Calculated properties

With PBEsol, we obtain for TlInS2 (space group I222) (remark: doubtful: the cell and its end members may not have kept one structure) an energy of mixing from TlS and InS in the I4/mcm structure of 1.172 meV/atom.